{"formula": "Hg5Se2Te3", "sg": "R3m", "xc": "Stillinger-Weber (force field)", "bulk modulus [GPa]": 46}
{"formula": "SiP", "sg": "R3m", "case": "at 1 GPa", "xc": "r2SCAN+D3(BJ)", "change in volume [%]": -2.870}
{"formula": "orthorhombic Al4AuPt5Ca2", "sg": "Cmmm", "case": "-0.75% uniaxial strain along [001]", "xc": "r²SCAN", "volume [Å³/atom]": 17.8}
{"formula": "trigonal GeSi5C5Sn", "sg": "P3m1", "case": "+1.6% biaxial strain in the (0001) plane", "xc": "GFN1-xTB (tight binding)", "density of states within about 0.4 eV of the Fermi level [states/eV per atom]": 0.067, "energy relative to the unstrained cell [meV/atom]": 7.035, "mean in-plane stress, positive in tension [GPa]": 5.253}
{"formula": "monoclinic InYSb2S8", "sg": "C2/m", "xc": "HSE06+D3(BJ)", "hole mass (harmonic mean over directions) [m_e]": 0.612, "energy of mixing from InSbS4 and YSbS4 in the P2/m structure [meV/atom]": 10.83}
{"formula": "orthorhombic La2Mg", "sg": "Cmcm", "case": "+0.5% biaxial strain in the (001) plane", "xc": "SevenNet-l3i5 (machine-learned potential)", "volume [Å³/atom]": 33.3}
{"formula": "tetragonal Pb5C4Ge", "sg": "I-4", "xc": "HSE06", "volume [Å³/atom]": 20.4}
{"formula": "monoclinic Sn2CdPbSe4", "sg": "P2/m", "xc": "HISS", "volume [Å³/atom]": 26.5}
{"formula": "CGeSi4", "sg": "Imm2", "xc": "PET-OMAD-S (machine-learned potential)", "formation energy [eV/atom]": 0.22}
{"formula": "Mn2CoGe", "sg": "F-43m", "case": "-3% biaxial strain in the (001) plane", "xc": "PBEsol+DMFT", "largest lasting moment of a d shell in the paramagnet [μB]": 3.309, "largest instantaneous moment of a d shell [μB]": 3.517}
{"formula": "rhombohedral ZnHg3MgTe5", "sg": "R3m", "case": "-2.4% uniaxial strain along [11-20]", "xc": "r²SCAN", "mean transverse strain [%]": 0.781}
{"formula": "orthorhombic tantalum(V) oxide", "sg": "Pmmn", "case": "+1.6% biaxial strain in the (100) plane", "experimental value": "Ta2O5 (phase not stated): thermal conductivity 0.12 W/(m K) (cross-plane, 0.5-2.0 um sputtered film on silicon)", "xc": "PBEsol", "mean lattice thermal conductivity at 300 K [W/(m K)]": 12.84, "mean lattice thermal conductivity at 300 K with a single isotope of each element [W/(m K)]": 12.85}